clean Rh(111) surface, surface Rh atom (bonded to 9 Rh, and to Si of the adsorbate; 0.1 Å above the adsorbate-free surface's top heavy atom) beside the adsorbed product of the step SiMe3(NMe2) → SiMe3* + NMe2*, surface coverage 1.01 nm⁻² by r²SCAN ΔSCF on r²SCAN+rVV10 geometries (remark: its lab check passed, but had no case like this; the product may have lower forms) → binding energy of the Rh 3d5/2 photoemission line (zero at the Fermi level, calibrated using one measured line) 307.02 eV, Rh 3d5/2 binding energy shift relative to the substrate peak -0.20 eV, Rh 3d5/2 BE shift from the substrate line (initial-state part only) -0.48 eV, final-state contribution to the Rh 3d5/2 core-level shift relative to the substrate peak 0.28 eV